BCl3 adsorbed on α-quartz SiO2(0001) with 9.7 F per nm², coverage 0.70 per nm², intact
functional: HSE06-D3//r2SCAN+rVV10
remark: not checked against measurements
adsorption energy, defined as E(adsorbate/surface) − E(surface) − E(free adsorbate): -0.28 eV

(Mg, Si)-codoped w-Al$_{0.67}$Sc$_{0.33}$N with Mg on 2.08% and Si on 2.08% of cation sites, fully relaxed, single Al$_{30}$Sc$_{16}$SiMgN$_{48}$ SQS, single domain
functional: r2SCAN+rVV10
clamped-ion contribution to the piezoelectric constant e33: -0.52 C m⁻²
internal-strain contribution to the piezoelectric constant e33: 3.03 C m⁻²
clamped-ion elastic constant C33: 364 GPa

Mg_3 cluster on the clean m-HfO$_{2}$($\bar{1}$11) surface, lowest-energy structure found, unreacted with the surface
functional: rev-vdW-DF2
remark: the same calculation in r2SCAN+rVV10 missed its lab check; rests on an intact structure that is metastable against reacting with the surface
cluster binding energy per atom vs. separated adatoms on the surface (positive = bound): 0.16 eV
adatom detachment energy (one atom, final state an isolated adatom): 0.55 eV

ZrO$_{2}$ in the polar orthorhombic Pca2_1 phase, (011) film, +2% biaxial strain, homogeneous switching with exchange of the polar and spacer layers
functional: r2SCAN
remark: not checked against measurements
ΔE$_{sw}$ (switching barrier): 40.3 meV per formula unit
ferroelectric polarization P$_{s}$ along c, half of the total reversal 2P_s: 44.9 μC cm⁻²